Computed values

- SrLa<sub>3</sub>Ru (space group Pm-3m): r²SCAN absorption of a small sphere in water (400 to 700 nm) 17 μm²/μm³, absorption of a small sphere in water (700 to 1350 nm) 7.1 μm²/μm³
- K<sub>2</sub>MgNpO<sub>6</sub> (space group Fm-3m): r²SCAN absorption of a small sphere in water (400 to 700 nm) 13 μm²/μm³, absorption of a small sphere in water (700 to 1350 nm) 4.9 μm²/μm³
- Mg<sub>2</sub>IrCu (space group P4/mmm): r²SCAN absorption of a small sphere in water (400 to 700 nm) 19 μm²/μm³, absorption of a small sphere in water (700 to 1350 nm) 4.1 μm²/μm³
- Pt<sub>9</sub>Ga<sub>2</sub>Sb (space group P4/mmm): r²SCAN absorption of a small sphere in water (400 to 700 nm) 8.4 μm²/μm³, absorption of a small sphere in water (700 to 1350 nm) 2.0 μm²/μm³
- Sr<sub>3</sub>Ga<sub>4</sub>Al<sub>7</sub> (space group C2/m): r²SCAN absorption of a small sphere in water (400 to 700 nm) 11 μm²/μm³, absorption of a small sphere in water (700 to 1350 nm) 4.3 μm²/μm³
- Lu<sub>2</sub>NiSn<sub>6</sub> (space group Cmmm): r²SCAN absorption of a small sphere in water (400 to 700 nm) 13 μm²/μm³, absorption of a small sphere in water (700 to 1350 nm) 4.0 μm²/μm³
- Zr2NbPt (space group P4/mmm): r²SCAN absorption of a small sphere in water (400 to 700 nm) 15 μm²/μm³, absorption of a small sphere in water (700 to 1350 nm) 4.0 μm²/μm³
- K<sub>3</sub>Y<sub>2</sub>HfS<sub>6</sub> (space group C2/m): r²SCAN absorption of a small sphere in water (400 to 700 nm) 1.7 μm²/μm³, absorption of a small sphere in water (700 to 1350 nm) 5.7 μm²/μm³
- CaSc<sub>3</sub>Al<sub>8</sub> (space group R3m): r²SCAN absorption of a small sphere in water (400 to 700 nm) 14 μm²/μm³, absorption of a small sphere in water (700 to 1350 nm) 4.8 μm²/μm³
- La2MgNi2Al3 (space group Cm): r²SCAN absorption of a small sphere in water (400 to 700 nm) 17 μm²/μm³, absorption of a small sphere in water (700 to 1350 nm) 5.4 μm²/μm³
- MoRu<sub>2</sub> (space group C2/m): r²SCAN absorption of a small sphere in water (400 to 700 nm) 6.9 μm²/μm³, absorption of a small sphere in water (700 to 1350 nm) 2.7 μm²/μm³
- BiSb<sub>3</sub> (space group R-3m): r2SCAN+rVV10 absorption of a small sphere in water (400 to 700 nm) 7.2 μm²/μm³, absorption of a small sphere in water (700 to 1350 nm) 2.5 μm²/μm³
- Sc<sub>2</sub>Rh<sub>3</sub>Zn<sub>2</sub> (space group C2/m): r²SCAN absorption of a small sphere in water (400 to 700 nm) 18 μm²/μm³, absorption of a small sphere in water (700 to 1350 nm) 5.3 μm²/μm³
- CaBe2Ge2-type HoIr<sub>2</sub>Si<sub>2</sub>: r²SCAN absorption of a small sphere in water (400 to 700 nm) 18 μm²/μm³, absorption of a small sphere in water (700 to 1350 nm) 6.6 μm²/μm³
- SrPdIn<sub>4</sub> (space group Cmcm): r²SCAN absorption of a small sphere in water (400 to 700 nm) 17 μm²/μm³, absorption of a small sphere in water (700 to 1350 nm) 3.5 μm²/μm³
- PaRu<sub>3</sub> (space group Pm-3m): r²SCAN absorption of a small sphere in water (400 to 700 nm) 15 μm²/μm³, absorption of a small sphere in water (700 to 1350 nm) 2.3 μm²/μm³